First-principles data

- SrCu2Se2 (P-3m1): DFT-r2SCAN (remark: elastically unstable) elastic stiffness constant C11 115 GPa, elastic stiffness constant C12 40.6 GPa, elastic stiffness constant C13 39.1 GPa, elastic stiffness constant C33 120 GPa, elastic stiffness constant C44 -9.2 GPa, elastic stiffness constant C14 1.3 GPa
- Ag4Ga3Al (C2/m): DFT-r2SCAN elastic stiffness constant C46 8.8 GPa
- Ti2Cr4Al3C3 (C2/c): DFT-r2SCAN elastic stiffness constant C44 127 GPa, elastic stiffness constant C55 126 GPa, elastic stiffness constant C66 134 GPa, elastic stiffness constant C15 0.8 GPa, elastic stiffness constant C25 -0.1 GPa, elastic stiffness constant C35 -3.1 GPa
- Li2Ag4P6O18·2H2O (P-1): DFT-r2SCAN elastic stiffness constant C11 61.6 GPa, elastic stiffness constant C12 33.3 GPa, elastic stiffness constant C13 33.8 GPa, elastic stiffness constant C22 81.8 GPa, elastic stiffness constant C23 46.5 GPa, elastic stiffness constant C33 77.9 GPa
- Mg2ZnSnF8 (Cmmm): DFT-r2SCAN elastic stiffness constant C11 184 GPa, elastic stiffness constant C12 26.1 GPa, elastic stiffness constant C13 89.9 GPa, elastic stiffness constant C22 168 GPa, elastic stiffness constant C23 44.4 GPa, elastic stiffness constant C33 160 GPa
- RbMnPO4 (P21): r²SCAN+U elastic stiffness constant C46 -1.3 GPa
- K2Hg2(SO3)Cl4 (P2_1/m): DFT-r2SCAN elastic stiffness constant C44 4.7 GPa, elastic stiffness constant C55 7.2 GPa, elastic stiffness constant C66 6.9 GPa, elastic stiffness constant C15 2.0 GPa, elastic stiffness constant C25 0.6 GPa, elastic stiffness constant C35 1.3 GPa
- SrZn2GaAl (I4mm): DFT-r2SCAN elastic stiffness constant C11 121 GPa, elastic stiffness constant C12 11.3 GPa, elastic stiffness constant C13 41.1 GPa, elastic stiffness constant C33 103 GPa, elastic stiffness constant C44 37.4 GPa, elastic stiffness constant C66 30.9 GPa
- YZr2NiCu2Al3 (Amm2): DFT-r2SCAN elastic stiffness constant C44 59.7 GPa, elastic stiffness constant C55 98.2 GPa, elastic stiffness constant C66 81.2 GPa
- SrAu2Al2 (I4/mmm): DFT-r2SCAN elastic stiffness constant C11 118 GPa, elastic stiffness constant C12 30.6 GPa, elastic stiffness constant C13 64.7 GPa, elastic stiffness constant C33 103 GPa, elastic stiffness constant C44 16.1 GPa, elastic stiffness constant C66 19.6 GPa
- LaIrC2 (Cc): DFT-r2SCAN elastic stiffness constant C44 48.0 GPa, elastic stiffness constant C55 44.9 GPa, elastic stiffness constant C66 81.6 GPa, elastic stiffness constant C15 11.0 GPa, elastic stiffness constant C25 -4.9 GPa, elastic stiffness constant C35 9.7 GPa
- C12H12Dy2N2O16 (P-1): r²SCAN+rVV10 elastic stiffness constant C24 7.4 GPa, elastic stiffness constant C25 -15.4 GPa, elastic stiffness constant C26 -13.9 GPa, elastic stiffness constant C34 2.0 GPa, elastic stiffness constant C35 -19.5 GPa, elastic stiffness constant C36 9.6 GPa
- VW3B4 (Pmm2): DFT-r2SCAN elastic stiffness constant C11 600 GPa, elastic stiffness constant C12 208 GPa, elastic stiffness constant C13 228 GPa, elastic stiffness constant C22 566 GPa, elastic stiffness constant C23 231 GPa, elastic stiffness constant C33 589 GPa
- FeSbO4 (Cmmm): r²SCAN+U elastic stiffness constant C11 498 GPa, elastic stiffness constant C12 27.5 GPa, elastic stiffness constant C13 148 GPa, elastic stiffness constant C22 314 GPa, elastic stiffness constant C23 144 GPa, elastic stiffness constant C33 450 GPa
- C12H14N4NiO6 (P-1): r²SCAN+rVV10 elastic stiffness constant C24 2.3 GPa, elastic stiffness constant C25 -3.8 GPa, elastic stiffness constant C26 -4.9 GPa, elastic stiffness constant C34 -1.5 GPa, elastic stiffness constant C35 -13.9 GPa, elastic stiffness constant C36 -5.0 GPa
- BaLaAs2S6 (P2_1/c): r²SCAN+rVV10 elastic stiffness constant C46 0.7 GPa
- SrTaON2 (C2/m): DFT-r2SCAN elastic stiffness constant C44 45.5 GPa, elastic stiffness constant C55 38.1 GPa, elastic stiffness constant C66 64.1 GPa, elastic stiffness constant C15 9.2 GPa, elastic stiffness constant C25 -4.3 GPa, elastic stiffness constant C35 -1.4 GPa
- GaAlCr2O6 (R3): r²SCAN+U elastic stiffness constant C15 1.8 GPa
- FeNi2Pt (P4/mmm): DFT-r2SCAN elastic stiffness constant C11 321 GPa, elastic stiffness constant C12 176 GPa, elastic stiffness constant C13 170 GPa, elastic stiffness constant C33 307 GPa, elastic stiffness constant C44 141 GPa, elastic stiffness constant C66 136 GPa
- BaNiRu2O8 (C2/m): r²SCAN+U elastic stiffness constant C46 -12.9 GPa
- C8H10N14O4 (P-1): r²SCAN+rVV10 elastic stiffness constant C11 41.5 GPa, elastic stiffness constant C12 11.1 GPa, elastic stiffness constant C13 4.2 GPa, elastic stiffness constant C22 19.7 GPa, elastic stiffness constant C23 14.2 GPa, elastic stiffness constant C33 56.2 GPa
- Y4IrIn (F-43m): DFT-r2SCAN elastic stiffness constant C11 115 GPa, elastic stiffness constant C12 44.3 GPa, elastic stiffness constant C44 29.5 GPa
- Y6PTe3Se2 (C2/m): r²SCAN+rVV10 elastic stiffness constant C11 126 GPa, elastic stiffness constant C12 41.0 GPa, elastic stiffness constant C13 54.5 GPa, elastic stiffness constant C22 125 GPa, elastic stiffness constant C23 55.9 GPa, elastic stiffness constant C33 117 GPa
- V8Ga2Al (C2/m): DFT-r2SCAN elastic stiffness constant C11 272 GPa, elastic stiffness constant C12 88.8 GPa, elastic stiffness constant C13 55.5 GPa, elastic stiffness constant C22 277 GPa, elastic stiffness constant C23 85.9 GPa, elastic stiffness constant C33 289 GPa